Computed values

At the r²SCAN+rVV10 level, NpCdI6 (P-31m) shows an electrons per atom (filled shells, Cd 4d) of 10, a band centre from the valence band top (filled shells, Cd 4d) of -8.00 eV, an electrons per atom (filled shells, Np 6d) of 2.4, an electrons per atom (filled shells, Np 5f) of 4.0, a band centre from the valence band top (filled shells, Np 5f) of -0.86 eV and an electrons per atom (filled shells, I 5p) of 5.2. At the r2SCAN level, CuPt2Pd2 (Immm) shows an electrons per atom (filled shells, Pd 4d) of 9.3, a band centre from the Fermi level (filled shells, Pd 4d) of -2.75 eV, an electrons per atom (filled shells, Pt 5d) of 9.0, a band centre from the Fermi level (filled shells, Pt 5d) of -3.08 eV, an electrons per atom (filled shells, Cu 3d) of 9.7 and a band centre from the Fermi level (filled shells, Cu 3d) of -2.19 eV.